DFT results

compound & symmetry & case & functional & remark & result & experimental value \\
\hline
W$_3$Ta$_2$Ge$_5$Si$_5$ & Cm & -3.6% uniaxial deformation along [010] & PET-OMAD-S (machine-learned potential) & - & energy relative to the unstrained cell 22.56 meV/atom; uniaxial stress, positive in tension -14.31 GPa & - \\
TiBiAl2O6 & R3 & on the lattice of TiBiFe2O6 & HSEsol & - & net moment 0.10 μB/atom & - \\
HfTiPb$_2$O$_6$ & Pmm2 & - & GGA-PBE & doubtful & mean electron mass 1.05 m_e & - \\
La$_2$O$_3$ & P-3m1 & +2.4% (10-10) biaxial strain & GGA-PBE & - & theoretical band gap 3.84 eV & unstrained La2O3 (hexagonal, P-3m1): band gap = 5.8 eV \\
Ca$_6$SrGe & P4/mmm & - & SevenNet-0 (machine-learned potential) & - & volume 37.1 Å³/atom & - \\
Sn$_4$S$_5$Se$_3$ & P3m1 & -1% (0001) biaxial strain & PBE+D3(BJ) & doubtful: the gap is so narrow that the bands may be inverted & mean electron mass 0.33 m_e & - \\
Sc$_3$GaO$_6$ & R3 & +2% (0001) biaxial strain & r²SCAN & - & strain normal to the (0001) plane -1.750 % & - \\
InAuCl$_4$ & C2/m & - & LDA & doubtful: it includes the strain energy of another functional's geometry & energy of formation -0.80 eV/atom & - \\
Cd$_3$S$_2$Se & P3m1 & +2% uniaxial deformation along [0001] & MACE-MPA-0 (machine-learned potential) & - & energy relative to the unstrained cell 1.942 meV/atom; uniaxial stress, positive in tension 1.159 GPa & - \\
zincblende CdTe & - & +0.5% uniaxial deformation along [111] & PET-OMAD-S+D3(BJ) (machine-learned potential) & - & energy relative to the unstrained cell 0.123 meV/atom; uniaxial stress, positive in tension 0.234 GPa & - \\
AuCl & - & sheet & GGA-PBE & - & ionization energy 5.82 eV & - \\
GaIn$_2$Se$_2$S & Cm & +1.6% (100) biaxial strain & PBE+D3(BJ) & - & energy relative to the unstrained cell 1.952 meV/atom; mean in-plane stress, positive in tension 0.850 GPa & - \\
AlGe$_2$TaO$_6$ & Fm-3m & - & SevenNet-l3i5 (machine-learned potential) & without LO-TO splitting & top optical phonon 911 cm-1 & - \\
Mo$_4$Se$_3$Te$_5$ & P3m1 & shear strain of +2.25% between the [1-100] and [0001] directions & rev-vdW-DF2 & - & mean distance to the nearest neighbour 2.640 Å; shortest distance from Se to its first shell of neighbours 2.560 Å; longest distance from Se to its first shell of neighbours 2.563 Å & - \\
Ni$_4$Ta$_3$ & R-3 & - & LDA & doubtful: it includes the strain energy of another functional's geometry & energy of formation -0.17 eV/atom & - \\
CdScGe & P6$_3$mc & - & r²SCAN & - & density 6.447 g/cm³; mean distance to the nearest neighbour 2.810 Å; lattice constant a 4.614 Å; lattice constant c 6.426 Å; mean distance from the Cd site to its 7 nearest neighbours 2.917 Å & - \\